First-principles data

## TlAsF6 in R-3, #148
GW (G₀W₀@PBEsol) results
computed direct band gap: 8.791 eV

## La2InGe in Fm-3m, #225
N12-SX results
computed Eg: 0.00 eV

## Al5P3As2 in R3m, #160
SCAN0 results
computed direct band gap: 4.045 eV

## Y3InS6 in R3, #146
DFT (PBEsol) results
frequency of the lowest Γ-point optical mode (negative values denote imaginary frequencies): 76.54 cm^-1
average high-frequency dielectric constant: 7.085
orientationally averaged refractive index in the long-wavelength limit: 2.662
extraordinary minus ordinary refractive index: -0.023

## BaMgAu2Sn in I-4m2, #119
SevenNet-0 (machine-learned potential) results
bulk modulus B0: 51 GPa

## TiZrGe2Si2 in F222, #22
DFT (PBEsol) results
resistivity ρ at 300 K: 14.6 micro-ohm cm

## In5Cl2Br3 in C2/m, #12
DFT (r2SCAN) results
E_form: -0.84 eV per atom

## Zr4AuSnC2 in P-6m2, #187
DFT (r2SCAN) results
unit-cell parameter a: 3.357 Å
cell length c: 14.38 Å
mass per unit volume: 8.333 g/cm3
⟨dNN⟩: 2.492 Å